compound, space group, case, theory, remark, result
InSbSe2, R-3m, "Br substituting for Se, 1 in 14", DFT (LDA), doubtful: it includes the strain energy of another functional's geometry, substitution energy -0.12 eV
Y3Sc3In2N8, P2/m, -, DFT-PBEsol, -, bulk modulus 185 GPa
Zn5S2Se3, Cm, "P substituting for Se (site 2 of 3), 1 in 9", DFT-PBEsol, -, lattice constant a 6.723 Å; lattice constant b 3.883 Å; lattice constant c 16.12 Å; mean distance from the doped site to its 4 nearest neighbours 2.294 Å; change in volume per atom -0.946 %
CoRuY2 (1 1 0), Fm-3m, 14.1 Å thick film, HSE12s, "doubtful: the cells may be in different spin or electronic states, so their differences needn't come from the stated change", work function 3.27 eV
BiSrO3 (11-20), R-3, 6.1 Å thick film, r²SCAN+D3(BJ)-ATM, -, surface energy 0.81 J/m²
Ta8Sc, I4/mmm, -, PET-OMAD-S (machine-learned potential), -, elastic constant C44 27.34 GPa; highest zone-centre vibration of the computed cell 205.4 cm⁻¹; Poisson's ratio (Hill average) 0.431; longitudinal speed of sound in a polycrystal 3.400 km/s; transverse speed of sound in a polycrystal 1.182 km/s; elastic Debye temperature 152.6 K
CuAuNi2 (1 1 0), P4mm, 3.8 Å thick film, DFT-PBEsol, -, density of states within about 0.2 eV of the Fermi level 1.333 states/eV per atom; spin polarisation near the Fermi level -63.42 %; largest spin moment on one atom 0.569 μB
hexagonal tantalum heminitride, P-31m, "substitutional Sc on the Ta site, 1 in every 18 substituted", DFT-HSE06, -, density of states within about 0.4 eV of the Fermi level 0.235 states/eV per atom
AlAuV4C2, P-6m2, -, r²SCAN+SOC, doubtful: it includes the strain energy of another functional's geometry, formation energy -0.55 eV per atom
Sn3Ge5SeTe7, P1, "Sb substituting for Te (site 2 of 7), 1 in 14", MS-PBEl, doubtful: it includes the strain energy of another functional's geometry, substitution energy 0.48 eV
CoSbS3, C2/m, -, r²SCAN+rVV10, -, volume 19.9 Å³ per atom
AgAuSr (11-20), P-6m2, 9.4 Å thick film, DFT-HSE06, doubtful: it includes the strain energy of another functional's geometry, surface energy 0.69 J/m²
Ga5PAs3Sb (0 1 0), Imm2, 6.1 Å thick film, DFT-r2SCAN, -, mean distance to the nearest neighbour 2.440 Å; distance between the film's outermost nuclei 4.853 Å; shortest distance between two atoms 2.348 Å
Hf2SiAsTe2, P-4m2, "2D form, number of layers: 2", rVV10, -, work function 4.59 eV
GaAlIn6Ba, P4mm, -, MS-B86bl, -, density of states within about 0.4 eV of the Fermi level 0.472 states/eV per atom
gallium(I) chloride (GaCl), C2/m, "2D form, thickness 1 layer", r²SCAN+D4, -, hole mass (harmonic mean over directions) 0.118 m_e
Cs2GeF2Cl4, I4/mmm, "Ga substituting for Ge, 1 in 4", DFT-HSE06, -, computed widest gap near the Fermi level 4.202 eV; computed gap between filled and empty levels 0.000 eV; largest spin moment on one atom 0.166 μB
MgPbS2, R-3m, "Ga substituting for Pb, 1 in 16", DFT-r2SCAN, -, lattice constant a 3.911 Å; lattice constant c 19.78 Å; mean distance from the doped site to its 6 nearest neighbours 2.871 Å; change in volume per atom -0.939 %
Ni5Ir3Si8, Cm, "substitutional Pt on the Ir site (6-fold site), 1 in every 6 substituted", DFT (LDA), doubtful: it includes the strain energy of another functional's geometry, substitution energy 0.18 eV
Al3InAsSb3, P1, -, DFT-HSE06, -, computed widest gap near the Fermi level 0.985 eV; computed gap between filled and empty levels 0.985 eV
Co5Cr (0 1 0), Amm2, 3.7 Å thick film, DFT-PBEsol, doubtful, surface energy 3.17 J/m²
Pd2La2Mg3 (1 0 0), C2/m, 9.6 Å thick film, mBEEF, -, computed band gap 0.00 eV
ZnMo2, -, "(10-10)-oriented film, around 12 Å thick, {211} surface in the parent cubic setting", WC, -, density of states within about 0.2 eV of the Fermi level 0.755 states/eV per atom
SnCa2S4 (1 0 0), Pbam, 7.0 Å thick film, r²SCAN+D3(BJ), -, electron affinity 4.19 eV
Al3In5Sb8, Cm, -, B3LYP, -, computed widest gap near the Fermi level 1.032 eV; computed gap between filled and empty levels 1.032 eV
Cu5AgNi2, Pmm2, -, SevenNet-0 (machine-learned potential), -, shear modulus (Hill average) 37.50 GPa; Young's modulus (Hill average) 103.4 GPa; Poisson's ratio (Hill average) 0.379; longitudinal speed of sound in a polycrystal 4.590 km/s; transverse speed of sound in a polycrystal 2.026 km/s; elastic Debye temperature 294.7 K
ZnK4Sb2, R-3m, "substitutional Ag on the Zn site, 1 in every 4 substituted", MVS, -, net spin moment of the cell 0.997 μB; largest spin moment on one atom 0.139 μB
AgCu4Zn5, P4/mmm, "(110) surface, 8.1 Å film", r²SCAN+SOC, -, work function 4.55 eV
Zn2MgO3, Amm2, "substitutional Cu on the Zn site (site 3 of 4), 1 in every 8 substituted", rVV10, -, net spin moment of the cell 1 μB; largest spin moment on one atom 0.586 μB
Ta3HfC4, I4/mmm, "neutral Hf monovacancy, cell size N_atoms = 32", DFT-HSE06, -, density of states within about 0.4 eV of the Fermi level 0.197 states/eV per atom
Ag2TlAsS4, I222, "(100) surface, 10.0 Å film", WC, "doubtful: the cells may differ in a second way, such as a distortion that only some of them made, so their differences needn't come from the stated change", electron affinity 4.16 eV
Mn2Te3, P63/mcm, "(10-11) surface, 4.0 Å film", DFT (LDA), -, magnetic moment 1.26 μB per atom